HISS predicts that the (100) facet of Zn4CdS5 (Imm2) (7.7 Å film) (remark: doubtful: it includes the strain energy of another functional's geometry) has a γ_surf of 0.5 J m⁻².

DFT (PBEsol) gives the (100) facet of Pd3Zr (I4/mmm) (5.9 Å film) a mean density of states in a window of roughly ±0.2 eV centred on EF of 0.736 states/eV per atom.

PBEsol+DMFT gives NbBr2I2 (Immm) a largest paramagnetic-state d-shell local moment at long times of 0.064 μ_B and an instantaneous d-shell moment (maximum over sites) of 1.607 μ_B.

DFT (r2SCAN) gives a (001) film of VSiO3 (about 10 Å thick (on the ordered crystal's own axes), with Se for the outermost O) a maximum local spin moment of 2.401 μ_B.